Calculated properties

Task: estimate the r2SCAN+rVV10 result for the La-Sn-Bi compound La4SnBi2 [I-42d].
Answer: calculated electronic band gap 0.00 eV

Task: estimate the DFT-HSE06 result for the Au-Ag-In compound Au2AgIn [I4/mmm].
Answer: calculated electronic band gap 0.00 eV

Task: estimate the DFT-r2SCAN result for the Th-Ru-Ga compound ThRuGa2 [P2_1/m].
Answer: calculated electronic band gap 0.00 eV

Q: What does DFT-HSE06 give for FrBiO3 (francium bismuth oxide) [R-3]?
A: The calculated electronic band gap is 2.31 eV.

Task: estimate the DFT-HSE06 result for Li2PbRuCl8 (lithium lead ruthenium chloride) [P-1].
Answer: calculated electronic band gap 1.44 eV

Task: estimate the DFT-HSE06 result for Fe2In2O7 [Fd-3m].
Answer: calculated electronic band gap 0.00 eV

Task: estimate the DFT-HSE06 result for C17H14O6S [P-1].
Answer: calculated electronic band gap 3.55 eV

Q: What does GW (G0W0 from r2SCAN) give for pyrochlore Sn2Ta2O7?
A: The calculated electronic band gap is 2.64 eV.

Q: What does DFT-HSE06 give for BaDyFe4O7 [P21] (remark: 4f levels left out)?
A: The calculated electronic band gap is 2.31 eV.

Task: estimate the DFT-HSE06 result for ZrCl3 [C2/m].
Answer: calculated electronic band gap 1.27 eV

Task: estimate the r2SCAN+rVV10 result for Y4Bi3Se (yttrium bismuth selenide) [Cmmm].
Answer: calculated electronic band gap 0.00 eV

Task: estimate the DFT-r2SCAN result for the Ba-Mg compound Ba13Mg2 [P-1].
Answer: calculated electronic band gap 0.00 eV